Simulation summary

zincblende AlN with 4.17% Y cation substitution, unstressed, disorder represented by a single Al46Y2N48 quasirandom cell; r2SCAN (remark: not checked against measurements); energy relative to the wurtzite phase: 56.2 meV per formula unit
the reaction O2* → 2 O* on Ru(0001) precovered with 1.9 acac per nm², 1.59 nm² cell, acac: acetylacetonate; RPBE//rev-vdW-DF2 (remark: not checked against measurements; an adsorbed state may be short-lived); reaction energy (each species adsorbed separately): -3.10 eV
VSi2 (vanadium silicide) (space group P6222), randomly distributed substitutional Si on V sites, 3.2 defects per 100 lattice sites, i.e. 10% of the V sublattice; PBEsol; density of states at the Fermi level: 0.53 states/(eV atom)
the gas-phase reaction TiCl3I → TiCl3 + I; a collision-limit estimate on CCSD(T)//PBE0-D3(BJ) (remark: not checked against measurements); log10 of an upper bound on the high-pressure rate constant in s⁻¹ (200 °C): -9.3; log10 of an upper bound on the high-pressure rate constant in s⁻¹ (300 °C): -4.8; log10 of an upper bound on the high-pressure rate constant in s⁻¹ (400 °C): -1.6
Si, Zn_{Si}-F_{i} pair, charge 0, spin 1/2, about Cs symmetry, nucleus: Zn with 1 F at 2.07 Å and 3 Si at 2.32 to 2.51 Å, part of the defect, 2.51 Å from the atom with the most spin; HSE06 (remark: the isotropic part lacks core polarization); isotropic ⁶⁷Zn hyperfine coupling a: -29.9 MHz; axial ⁶⁷Zn hyperfine coupling b (A∥ = a + 2b): 11.9 MHz
asymmetric 50.1° grain boundary (2 -3 0)/(-2 8 -7) (Σ39) in fcc Rh; r2SCAN; excess volume per area: 0.33 Å; shortest Rh-Rh distance: 2.45 Å
Si–Si bond scission by OH⁻ in water for the silicon model cluster Si(OH)3–SiH3, 1 further explicit water, etchant at 1 mol/L, associative path; B3LYP-D4/C-PCM (remark: this method missed its lab check; with so few waters the separated reactants lie too high, so the etchant seems too reactive); Gibbs energy rise at 25 °C (between the two points that set ωB97M-V's barrier): 58.6 kJ/mol
adsorbate-free Cu(111), Si atom (bonded to 2 H and 2 Cl, and to 2 Cu of the surface) of intact adsorbed SiH2Cl2, surface coverage 1.14 nm⁻²; r2SCAN+rVV10; bond length Si-H: 1.68 Å; bond length Si-Cl: 2.07 Å; bond length Si-Cu (to the surface): 2.30 Å; height above the adsorbate-free surface's top heavy atom: 2.0 Å
amorphous indium gallium zinc oxide with an atomic ratio of In:Ga:Zn = 1:3:2, Ga atom (neighbours O at 1.82, 1.85 and 1.86 Å; nearest metal Zn at 2.97 Å; 2.07 Å from the defect) with the most spin in its sphere at an O vacancy holding two H (charge +1; as one H on metal and a hydroxyl; the missing O was bonded to 2 Ga and 2 Zn; nearest metals Zn at 1.7 Å, Ga at 1.9 Å, Ga at 2.3 Å, Zn at 2.5 Å and Ga at 3.4 Å); LAK on r2SCAN geometries (remark: not checked against measurements; a learned potential made the glass; it may ionize in a larger cell; the isotropic part lacks core polarization; this form is never the stable one in HSE06); isotropic ⁶⁹Ga hyperfine coupling: 1280 MHz; principal ⁶⁹Ga hyperfine value (smallest in size): 1219 MHz; principal ⁶⁹Ga hyperfine value (middle in size): 1220 MHz; principal ⁶⁹Ga hyperfine value (largest in size): 1401 MHz
(101)-oriented α-cristobalite SiO2 with a single-silanol surface concentration of 4.9 × 10¹⁴ cm⁻², N atom (in a molecule with no bond to the surface; bonded to 2 H and N; accepting an H bond from O; one of 2 alike) of intact adsorbed N2H4, surface coverage 0.61 nm⁻²; HSE06 ΔSCF on r2SCAN+rVV10 geometries (remark: its lab check passed, but had no case like this); core-level N 1s binding energy (from the vacuum level of the adsorbate-free surface, calibrated to one measured line): 406.77 eV
bcc Mo symmetric tilt Σ9 (221)/[1-10] GB with N solute, optimal segregation site, A = 0.89 nm² per solute atom; r2SCAN; shortest N-Mo distance from the solute: 2.02 Å; Bader charge of the N solute: -1.44 e; Voronoi volume of the N solute: 11.2 Å³
gas-phase dissociation AlMe2(CH2tBu)⁺ → AlMe2 + CH2tBu⁺ (rearranged); ωB97M-V//ωB97X-D3(BJ) (remark: not checked against measurements); dissociation energy at 0 K: 1.68 eV